{"formula": "Hf2ZrVN4", "sg": "R3m, #160", "case": "point defect Ta(Hf) (site 2 of 2), 1 of 8 replaced", "xc": "PBEsol", "remark": "doubtful: the cells may differ in a second way, such as a distortion that only some of them made, so their differences needn't come from the stated change", "density of states within about 0.4 eV of the Fermi level [states/eV per atom]": 0.373}
{"formula": "MnCo2Sn", "sg": "P4/mmm", "case": "neutral Sn-on-Mn antisite, 32-atom cell", "xc": "PBEsol", "density of states within about 0.4 eV of the Fermi level [states/eV per atom]": 0.511, "spin polarisation near the Fermi level [%]": 23.41, "net spin moment of the cell [μB]": 36.98, "largest spin moment on one atom [μB]": 3.199}
{"formula": "inverse Heusler Fe2CoGe", "case": "point defect Ni(Fe) (next to 4 Co and 4 Fe), 1 of 16 replaced", "xc": "r²SCAN", "density of states within about 0.4 eV of the Fermi level [states/eV per atom]": 0.620, "spin polarisation near the Fermi level [%]": -34.09, "net spin moment of the cell [μB]": 44.82, "largest spin moment on one atom [μB]": 2.856}
{"formula": "Ba3CoTa2O9", "sg": "P-3m1, #164", "case": "point defect V(Ba)^0 (site 1 of 2), periodic cell with 30 atoms", "xc": "r²SCAN", "density of states within about 0.4 eV of the Fermi level [states/eV per atom]": 0.016, "net spin moment of the cell [μB]": 8, "largest spin moment on one atom [μB]": 2.910}
{"formula": "Co2Al5", "sg": "P63/mmc", "case": "Ru substituting for Al (next to 6 Al and 6 Co), 1 in 20", "xc": "MS0", "density of states within about 0.4 eV of the Fermi level [states/eV per atom]": 0.443}
{"formula": "CrP", "sg": "P-6m2", "case": "S substituting for P, 5.56% S", "xc": "v2-sregTM", "density of states within about 0.4 eV of the Fermi level [states/eV per atom]": 0.567}
{"formula": "Au2InAl3", "sg": "P-4m2, #115", "xc": "AM05", "density of states within about 0.4 eV of the Fermi level [states/eV per atom]": 0.282}
{"formula": "RuCo3Si8", "sg": "Fmmm", "case": "neutral Co vacancy (site 1 of 2), 24-atom cell", "xc": "PBEsol", "density of states within about 0.4 eV of the Fermi level [states/eV per atom]": 0.400}
{"formula": "TaW4Mo", "sg": "P-3m1, #164", "case": "point defect Ta(W)^0 (next to 3 Mo and 5 W), periodic cell with 36 atoms", "xc": "HSE06", "density of states within about 0.4 eV of the Fermi level [states/eV per atom]": 0.332}
{"formula": "Mn2CoAl2B2", "sg": "Cmmm, #65", "case": "point defect Fe(Co), 1 of 5 replaced", "xc": "r²SCAN", "remark": "doubtful", "density of states within about 0.4 eV of the Fermi level [states/eV per atom]": 0.346, "spin polarisation near the Fermi level [%]": 30.93, "net spin moment of the cell [μB]": 4.622, "largest spin moment on one atom [μB]": 0.718}
{"formula": "TaMo4S10", "sg": "Cm, #8", "case": "point defect V(S)^0 (site 7 of 10), periodic cell with 30 atoms", "xc": "HSE06+D3(BJ)", "density of states within about 0.4 eV of the Fermi level [states/eV per atom]": 0.103}
{"formula": "Ag3Al5", "sg": "P2/m, #10", "case": "point defect V(Ag)^0 (next to 6 Ag and 6 Al), periodic cell with 32 atoms", "xc": "r2SCAN+rVV10", "density of states within about 0.4 eV of the Fermi level [states/eV per atom]": 0.296}